{"compound": "adsorbed SiHI2 on NiSi(111) (mixed Ni/Si termination, Cl precoverage 6.9 nm⁻²)", "system": "1.16 nm² of surface per periodic cell", "method": "optB88-vdW//rev-vdW-DF2", "remark": "the same calculation in rev-vdW-DF2 missed its lab check on clean surfaces", "formation energy relative to HI(g), SiH4(g) and H2(g) [eV]": -1.56}
{"compound": "gas-phase ligand-exchange reaction MoI4 + BCl3 → MoClI3 + BCl2I", "method": "ωB97X-D3(BJ)", "distance between the Mo and I atoms of the reacting bond in the first reactant [Å]": 2.53, "Mo-I Mayer BO (reacting bond, reactant 1)": 1.28, "atomic charge of Mo in the first reactant from Hirshfeld population analysis [e]": 0.34, "R_B–Cl (reacting bond in reactant 2) [Å]": 1.74, "Mayer's bond order for the reacting boron-chlorine bond in the second-listed reactant": 1.33, "Hirshfeld (stockholder) charge of boron in the second reactant [e]": 0.16}
{"compound": "baddeleyite (ZrO2)", "system": "pair made of gallium replacing zirconium and tantalum replacing zirconium, charge +1, spin 1/2, about C1 symmetry, nucleus: Ta with 7 O at 1.95 to 2.26 Å, part of the defect, 4.1 Å from the atom with the most spin", "method": "PBEsol on HSE06 geometries", "remark": "transition-metal guests' couplings missed their lab check; a lower, rearranged state exists; the isotropic part lacks core polarization", "¹⁸¹Ta anisotropic hyperfine parameter b (A∥ = a + 2b) [MHz]": 0.24}
{"compound": "otherwise clean Ge(001)-2×1 with an in-plane strain of −1.5%", "system": "reaction SiH3* → SiH2* + H* (decomposition of an adsorbed fragment; the group's H moves to a surface Ge atom that is two bonds from its site, and its Si atom bonds to a surface Ge atom that is two bonds from its site) at the two atoms of one dimer (Ge-SiH3 and Ge-H), cell cross-section 2.48 nm² parallel to the surface", "method": "r2SCAN+rVV10", "remark": "a state with two lone dangling bonds may have a lower, spin-polarized form", "ZPE(final state) − ZPE(initial state) [eV]": -0.01}
{"compound": "P diffusion along the Rh(111)/O-terminated α-quartz SiO2(0001) coincidence interface", "system": "13:4 coincidence cell, rotation angle 13.9°, SiO2 strained by -1.5% and -1.5%", "method": "RPBE", "remark": "the same calculation in r2SCAN missed its lab check; an idealized interface; metastable, as the host can rebuild around the defect", "interstitial or interstitialcy P defect energy, with the most stable P state there as zero [eV]": 0.00}
{"compound": "non-crystalline In–Ga–Zn oxide with [In]:[Ga]:[Zn] = 5:1:3", "system": "O atom (bonded to 3 In and 1 Zn; 3.09 Å from the defect) at interstitial H (charge -1; as H on metal; nearest metals Zn at 1.7 Å, Zn at 1.9 Å, In at 2.3 Å, Ga at 2.4 Å and Zn at 3.1 Å)", "method": "r²SCAN", "remark": "not checked against measurements; a learned potential made the glass; usually not the lowest form at this charge; without the cell's charged background, about 0.2 eV higher per unit of positive charge; with the core hole its sign may differ", "O 1s binding energy shift in the initial-state approximation, relative to the O mean in the pristine film [eV]": -0.24, "initial-state contribution to the O 1s binding energy shift, referenced to the same atom with no defect present [eV]": -0.24}
{"compound": "wurtzite AlN", "space_group": "P63mc", "system": "Os on Al's site, charge +3, spin 1, about C3v symmetry, nucleus: Os with 4 N at 1.86 to 1.90 Å, part of the defect and with the most spin", "method": "r2SCAN on HSE06 geometries", "remark": "transition-metal guests' couplings missed their lab check; the orbital term is left out, and may be large; the isotropic part lacks core polarization; in a test radical the isotropic part was over 25% off the all-electron value", "dipolar hyperfine coupling constant T of ¹⁸⁹Os (A_∥ = A_iso + 2T) [MHz]": 13.3}
{"compound": "H2S-covered zinc-blende ZnS(110) (one molecule per topmost Zn, degree of dissociation into SH and H equal to 1/3)", "system": "band of the less bonded S-H stretch of hydrogen-bonded SH2 bonded to Zn (2 modes per cell) at the reacting site before the step S-H* + MoO2Cl2 → S-MoO2Cl* + HCl, cell covering 1.2 square nanometres", "method": "r2SCAN+rVV10", "d_avg of the bonds involved in the stretching mode [Å]": 1.362, "longitudinal Cartesian force constant between the bonded atoms [eV/Å²]": 21.3, "H···S hydrogen-bond length [Å]": 2.55}
{"compound": "Hf", "space_group": "P63/mmc", "system": "Pd on Hf's site", "method": "optB86b-vdW on r2SCAN geometries", "remark": "not checked against measurements", "heat of solution of Pd from bulk palladium [eV]": -0.61}
{"compound": "non-crystalline In–Ga–Zn oxide with [In]:[Ga]:[Zn] = 3:2:1", "system": "O atom (bonded to 1 In, 2 Ga and 1 Zn; 3.03 Å from the defect) at interstitial H (charge -1; as a hydroxyl; nearest metals Ga at 2.4 Å, Ga at 2.5 Å, Zn at 2.5 Å, In at 2.7 Å and In at 2.7 Å)", "method": "HSE06 on r2SCAN geometries", "remark": "such values missed their lab check; a learned potential made the glass; it may ionize in a larger cell; metals trap two of the electrons, and in HSE06 such forms are almost never as stable as charge +1", "C_Q (e²qQ/h) of ¹⁷O [MHz]": -2.73}
{"compound": "W", "space_group": "Pm-3n", "system": "interstitial manganese (Mn_{i}) diffusion", "method": "r²SCAN", "remark": "this method missed its lab check", "highest saddle-point energy relative to the substitutional solute [eV]": 5.89}
{"compound": "Zn4SeS3", "space_group": "P-43m", "system": "Te on Se's site, an ordered alloy", "method": "r²SCAN", "net atomic charge of Te from Bader analysis, defect charge state 0 [e]": -0.61}
{"compound": "WSi2", "system": "step along [1-11] on the (110) surface, C11b structure, unreconstructed, one layer high", "method": "LDA on rescaled PBEsol geometries", "remark": "not checked against measurements; not resolved from the numerical error", "inverse-square step repulsion constant A (A/w² contribution to the step energy per length at separation w) [meV Å]": -128}
{"compound": "InP", "space_group": "F-43m", "system": "recoiling In atom, E_PKA = 10.9 eV, single run, coordination 4 P, 144-atom box, 0 K, recoil angle ≈3° to [-1-1-1] and 68° to a PKA-to-neighbor bond vector, impact parameter b = 2.2 Å for P 4.4 Å ahead", "method": "r²SCAN", "remark": "not checked against measurements; may be off, as a trajectory didn't conserve energy well", "trajectory's peak potential energy above that of the defect-free crystal [eV]": 9.17}
{"compound": "reaction Ru(cymene)(chd)* + O* → Ru(cyclo[C(C(CH3)2)CHCHC(CH3)CHCH])(chd)* + OH* on Ru(0001) precovered with 5.0 O per nm²", "system": "1.59 nm² cell, chd: 1,3-cyclohexadiene, cymene: p-cymene", "method": "harmonic transition-state theory on optB88-vdW//rev-vdW-DF2", "remark": "the same calculation in rev-vdW-DF2 missed its lab check on clean surfaces' barriers; may be too fast, as any rise to the separated fragments isn't counted", "log10 of the forward rate coefficient in s⁻¹ per surface site at 200 °C, for unit coverages of the reactants": -5.1, "log10 of the forward rate coefficient in s⁻¹ per surface site at 300 °C, for unit coverages of the reactants": -1.9, "log10 of the forward rate coefficient in s⁻¹ per surface site at 400 °C, for unit coverages of the reactants": 0.4}
{"compound": "hydroxylated m-HfO2(-111) with terminal and bridging OH coverages of 2.3 and 2.3 nm⁻²", "system": "C atom (bonded to O and Co; one of 6 alike) of intact adsorbed dicobalt hexacarbonyl tert-butylacetylene, areal coverage of 0.76 per square nanometer", "method": "r2SCAN on r2SCAN+rVV10 geometries", "atoms-in-molecules (AIM) charge on C in the ground state [e]": 1.04, "max–min spread in initial-state C 1s chemical shifts among like atoms [eV]": 0.46}
{"compound": "amorphous In-Ga-O with In:Ga = 1:2", "system": "O atom (bonded to 1 In and 3 Ga; to 1 In and 2 Ga without the defect; 3.99 Å from the defect) at an O vacancy (charge +2; the missing O was bonded to 1 In and 2 Ga; nearest metals Ga at 2.1 Å, Ga at 2.2 Å, In at 2.9 Å, In at 3.3 Å and Ga at 3.4 Å)", "method": "r²SCAN", "remark": "such values missed their lab check; a learned potential made the glass; the sign means little, as η is near 1", "C_Q (e²qQ/h) of ¹⁷O [MHz]": -3.97, "asymmetry parameter of the nuclear quadrupole interaction": 0.94}
{"compound": "interstitially incorporated Li in amorphous Ti38B25N37", "system": "relaxation started from the biggest holes in the network, averaged over sites", "method": "r²SCAN", "remark": "not checked against measurements; a learned potential made the glass", "incorporation energy with respect to bulk Li [eV]": -0.83}
{"compound": "initially bare Si(111), with adatoms and rest atoms (2×2), after adsorbing 11.7 I per nm²", "system": "removal of one surface atom as SiI4(g), 1.53 nm² cell", "method": "r2SCAN+rVV10", "remark": "not checked against measurements; a rebuilt layer, which a real surface needn't reach; an upper bound", "E_rem, lowest value among the sites found, any ligands sourced from the surface [eV]": 1.28}
{"compound": "clean β-Si3N4(0001) slab", "system": "C atom (bonded to 3 H and C; 1.9 Å above the adsorbate-free surface's top heavy atom) of intact adsorbed Si(OEt)4, areal coverage of 0.67 per square nanometer", "method": "HSE06 ΔSCF on r2SCAN+rVV10 geometries", "remark": "not checked against measurements; the surface is metastable, as it has a lower form; partly dissociated, with a bond stretched by over 18%", "ΔE_B(C 1s) versus C bonded to 3 H and C in Si(OEt)4 vapour [eV]": 0.59}
{"compound": "the gas-phase dissociative ionization e⁻ + ZnMe2(OMe2) → ZnMe(OMe2)⁺ + CH3 + 2 e⁻", "method": "CCSD(T)//ωB97X-D3(BJ)", "remark": "not checked against measurements", "minimum energy thermochemically required for the reaction at 0 K [eV]": 8.37}
{"compound": "B4 ZnO", "system": "pair made of silver replacing zinc and hydrogen at an interstitial site, charge +1, spin 1/2, about Cs symmetry, nucleus: Zn with 4 O at 1.96 to 2.01 Å, 3.76 Å from the atom with the most spin", "method": "HSE", "remark": "sensitive to the k-mesh; the isotropic part lacks core polarization", "isotropic hyperfine coupling constant of ⁶⁷Zn [MHz]": -4.67, "b(⁶⁷Zn) (hyperfine convention A∥ = a + 2b) [MHz]": 1.24}
{"compound": "α-Al2O3", "space_group": "R-3c", "system": "pair made of carbon replacing oxygen and a vacancy on the oxygen sublattice, total magnetic moment 1 μB for q = +3 and 0 μB for q = +2", "method": "HISS", "remark": "it has rearranged away from the named sites; one charge is never the lowest (negative U); such values missed their lab check", "E_em for electron capture at q = +3 (vertical, if radiative) [eV]": 4.89, "vertical photoionization energy for electron emission from charge state +2 [eV]": 8.24, "vertical emission energy for radiative hole capture at charge state +2 [eV]": 1.21, "vertical optical transition energy for hole ionization at q = +3 [eV]": 4.55}
{"compound": "aqueous etch step in which water breaks the Ge-O bond of Ge(OH)3-OSiH3 (cluster model for SiGe oxide)", "system": "no explicit water beyond the model, etchant concentration 1 mol·L⁻¹, direct mechanism, no adduct formed", "method": "B3LYP-D4/C-PCM", "remark": "this method missed its lab check", "G(top) − G(bottom) at 25 °C for the two points that set the ωB97M-V barrier [kJ mol⁻¹]": 109.7}
{"compound": "aqueous oxidation of the Si-H bond of Si(OSiH3)2(SiH3)-H (a cluster model of silicon's native oxide) by H2O2 with F⁻", "system": "stepwise oxidation mechanism, with 3 additional explicit waters, etchant as a preformed complex at 1 M", "method": "ωB97M-V/SMD//B3LYP-D4", "remark": "this method missed its lab check", "E_el(reactant complex) − E_el(separated reactants) [kJ mol⁻¹]": -29.1, "electronic energy of the first saddle point (Si–O bond making with H transfer) relative to the separated-reactant asymptote [kJ mol⁻¹]": -5.1, "electronic energy of the adduct intermediate relative to the separated reactants [kJ mol⁻¹]": -13.5, "ZPE-uncorrected electronic energy of TS2 relative to separated reactants, H-O forming, Si-H and O-O breaking plus H transfer [kJ mol⁻¹]": 37.0, "electronic energy of the post-reactive complex measured from the reactants at infinite separation [kJ mol⁻¹]": -498.9}
{"compound": "amorphous Ga-Zn-O with Ga:Zn = 1:5", "system": "O atom (bonded to 4 Zn; 3.15 Å from the defect) at interstitial H (charge +1; as a hydroxyl; nearest metals Zn at 2.6 Å, Zn at 2.6 Å, Zn at 2.7 Å, Zn at 3.1 Å and Ga at 3.4 Å)", "method": "r²SCAN", "remark": "such values missed their lab check; a learned potential made the glass; includes a lasting rearrangement of the glass; the sign means little, as η is near 1", "C_Q (e²qQ/h) of ¹⁷O [MHz]": -1.78, "asymmetry parameter of the nuclear quadrupole interaction": 0.96}
{"compound": "WOF4 + Si2H6 → W(SiH3O)(SiH3)F4 (addition, gas phase)", "method": "ωB97M-V//ωB97X-D3(BJ) (ωB97X-V for some structures)", "Eckart tunneling correction factor for the highest transition state at 100 °C": 1, "Eckart tunneling correction factor for the highest transition state at 200 °C": 1, "Eckart tunneling correction factor for the highest transition state at 300 °C": 1, "Eckart tunneling correction factor for the highest transition state at 400 °C": 1}
{"compound": "the reaction Ti(N(CH3)2)3(Cp)* → Ti(CH3NCH2)(N(CH3)2)2(Cp)* + H* on Si-terminated C54-TiSi2(111) precovered with 3.3 N(CH3)2 per nm²", "system": "1.82 nm² cell", "method": "harmonic transition-state theory on RPBE//rev-vdW-DF2", "remark": "the surface itself rearranges; may be too fast, as any rise to the separated fragments isn't counted", "log10 of the probability of reaction per impinging gas molecule at 300 °C, provided the layer does not block it": -24.5}
{"compound": "AlSb", "space_group": "F-43m", "system": "Sb on Al's site at the Al core of the 30° Shockley partial, Burgers vector 1/6⟨112⟩, line along ⟨110⟩, glide plane (111), core structure: glide set, with its core atoms paired along the line, one defect per 17.5 Å of line", "method": "HSE06 on r2SCAN geometries", "remark": "not checked against measurements; includes the potential of a charged line, which depends on the cell", "ε(+2/+1) − E_VBM,bulk at the core [eV]": 0.87, "ε(+1/0) − E_VBM,bulk at the core [eV]": 1.13}
{"compound": "beryllium- and hafnium-codoped wurtzite GaN, with 4.17% and 4.17% of cation sites occupied, respectively", "system": "fully relaxed Ga44Be2Hf2N48 supercell, one special quasi-random structure", "method": "r2SCAN+rVV10", "average Born effective charge of Ga perpendicular to the c axis [e]": 2.64, "mean Born effective charge of gallium parallel to the c axis [e]": 2.78, "average Born effective charge of Be perpendicular to the c axis [e]": 1.88, "mean Born effective charge of beryllium parallel to the c axis [e]": 1.95, "average Born effective charge of Hf perpendicular to the c axis [e]": 3.39, "mean Born effective charge of hafnium parallel to the c axis [e]": 3.86}
{"compound": "atomic N adsorbed on fluorinated MgO(111), with 13.1 bridging F per nm²", "system": "surface concentration 1.09E14 cm-2", "method": "r2SCAN+rVV10", "E_def(surface) [eV]": 0.00, "adsorbate-surface interaction energy E_int at the adsorbed geometry [eV]": -0.07, "nonlocal vdW term of the adsorption energy [eV]": -0.05, "zero-point vibrational energy difference upon adsorption [eV]": 0.01}
{"compound": "BN", "space_group": "F-43m", "system": "pair made of silicon replacing boron and a vacancy on the nitrogen sublattice, charge +1, spin 1/2, about Cs symmetry, nucleus: B with 3 N at 1.52 to 1.55 Å, with the most spin, mean of 2 alike", "method": "r2SCAN on HSE06 geometries", "remark": "in a test radical the isotropic part was over 25% off the all-electron value", "a_iso(¹¹B) [MHz]": 145, "¹¹B anisotropic hyperfine constant b (A∥ = a + 2b) [MHz]": 21.9}